Computed values

Σ3 (112) symmetric tilt grain boundary about the [1-10] axis in CsCl-type NiAl, with W substituting for Ni, 1.24 solute atoms per nm² by r2SCAN meta-GGA -> closest W-Al approach 2.51 Å, closest W-Ni approach 2.80 Å, Bader partial charge on the W solute -3.09 e, extra boundary-normal displacement of the grains compared with the clean boundary (positive = expansion) 0.06 Å